DFT results

α-cristobalite SiO2(101) with 4.9 single silanols per nm², band of the torsion of OH bonded to Si (one mode per cell) at the reacting site after the step O-SiMe3* + SiH(NMe2)3 → O-SiH(NMe2)2* + SiMe3(NMe2) (earlier: SiMe3(NMe2) binds at O-H and loses NMe2 as HNMe2), 1.6 nm² cell / r2SCAN+rVV10 (remark: such values missed their lab check in r2SCAN+rVV10; the product may have lower forms) / band position (harmonic approximation): 1011 cm⁻¹